Calculated properties

Compound, System, Method, Smallest bond length r(W–O) to a ligand carboxyl group [Å], Length of the longest tungsten–carboxyl oxygen bond [Å], Shortest bond length from W to oxo [Å], Longest bond length from W to oxo [Å], Bond length R(W–OH) [Å], W–O(water) bond distance [Å]
[WO2(C2HO4)(C2H2O4)(OH)(H2O)](aq), "distorted octahedral, singlet, ligand bound by 2 carboxyl O, protonated at carboxyl O ×3; ligand, in any protonation state: oxalate", B3LYP-D4/C-PCM with no outer waters, 2.054, 2.382, 1.718, 1.754, 1.895, 2.225